Computed values

Compound & Symmetry & Method & E_form [eV per atom] \\
\hline
Li₂BaO₂ & I4/mcm & r²SCAN & -2.21 \\
Mg₄PtO₆ & C2/m & r²SCAN & -2.31 \\
Ni₃TiS₅ & P3m1 & PBE & -0.64 \\
antiperovskite Ni₃CdC & - & PBEsol & -0.04 \\
Pr₃FeAl₃Si₂ & P6̄2m & r²SCAN & -0.55 \\
TiSe₂ & P6₃mc & rev-vdW-DF2 & -1.14 \\
TbW₂Si₂C & P4/mmm & r²SCAN & -0.39 \\
o-ZrRuP & - & r²SCAN & -1.22 \\